compound, symmetry, case, functional, remark, result
gaseous CH3C≡CH, -, name: propyne, binary-encounter-Bethe (BEB) theory on G0W0 levels//ωB97X-D3(BJ), not checked against measurements, total electron-impact ionization cross section at 100 eV 7.16 Å²; total electron-impact ionization cross section at 200 eV 5.63 Å²; total electron-impact ionization cross section at 500 eV 3.28 Å²; total electron-impact ionization cross section at 1000 eV 1.98 Å²
zircon-type HfSiO4, -, "substitutional copper on the hafnium site (Cu_Hf), charge +1, spin 2, about C1 symmetry, nucleus: O with 1 Si at 1.63 Å, 1 Cu at 1.97 Å and 1 Hf at 2.28 Å, 1.97 Å from the atom with the most spin", r2SCAN on HSE06 geometries, "a lower, rearranged state exists; the sign means little, as η is near 1", quadrupole coupling eQVzz/h of ¹⁷O 4.58 MHz
monoclinic HfO2, P21/c, "Hg on Hf's site, charge -3, spin 1/2, about C1 symmetry, nucleus: O with 3 Hf at 2.09 to 2.14 Å, 2.59 Å from the atom with the most spin", r2SCAN on HSE06 geometries, this charge is never the stable one, quadrupole coupling eQVzz/h of ¹⁷O 1.65 MHz; net spin on the atom (in its Voronoi cell) 0.050 electrons
amorphous InGaZnO4, -, "O atom (of a hydroxyl; neighbours In at 2.05 Å (which has 6 O), In at 2.12 Å (6 O); H at 0.978 Å; 0.98 Å from the defect) at interstitial H (charge +1; as a hydroxyl; nearest metals Ga at 2.3 Å, In at 2.5 Å, Zn at 2.5 Å, In at 2.8 Å and In at 3.4 Å)", HSE06 on r2SCAN geometries, "such values missed their lab check; a learned potential made the glass; includes a lasting rearrangement of the glass; the sign means little, as η is near 1", quadrupole coupling C_Q of ¹⁷O 7.03 MHz; field-gradient asymmetry η 0.83